DFT results

At the r2SCAN with HSE06 band edges level, substitutional Re on the Al site in monoclinic Al7ScN8 (#8) (an ordered alloy, on the 2a site with 4 N neighbours at a mean 1.91 Å) (remark: spin-orbit coupling matters here, and is left out; less sure for a partly filled d or f shell; a charge may not be stable; an unsure finite-size correction; the host's gap may be too narrow) shows a (3-/2-) charge transition level above the VBM of 5.09 eV and a (3-/2-) charge transition level below the CBM of 0.26 eV. According to HSE06-D3(BJ)//r2SCAN+rVV10, the etch step *YF3 + *O + HF(g) + H2O(g) → *YF3-F + *O-H + H2O(g) (HF splitting its H-F bond over YF3 and O, with H2O as the proton's relay) on fluorinated (111) surface of bixbyite Y2O3 (9.3 F per nm²) (1.94 nm² cell) (remark: one edge is a state of the slab's back; the surface has many forms, and lower ones may exist) has a vacuum-referenced energy of the slab's lowest unoccupied state after reaction and desorption of any volatile product of -2.40 eV. According to harmonic transition-state theory on optB88-vdW//rev-vdW-DF2, the reaction Al(CH2CHCH2)(C2H5)* → Al(C2H5)* + CH2CHCH2* on Al-terminated Ni2Al3(10-11) (remark: the same calculation in rev-vdW-DF2 missed its lab check on barriers; the saddle has no imaginary mode on a rigid slab) has a log10 of the forward rate coefficient in s⁻¹ at 200 °C of 12.3, a log10 of the forward rate coefficient in s⁻¹ at 300 °C of 12.3, a log10 of the forward rate coefficient in s⁻¹ at 400 °C of 12.3 and a log₁₀(k_−1/s⁻¹), reverse step, per site with θ = 1 for each reacting adsorbate, T = 300 °C of 7.1. At the ωB97M(2) with measured sublimation enthalpies and rev-vdW-DF2's formation energy of the solid level, the net deposition reaction MoF6 (g) + 4 SiH3N(CH3)2 (g) -> MoSi2 (s) + 2 SiHF3 (g) + 4 HN(CH3)2 (g) + 3 H2 (g) (remark: the same calculation in ωB97M-V missed its lab check) shows a change in enthalpy on reaction, ΔH, at 298 K of -8.69 eV.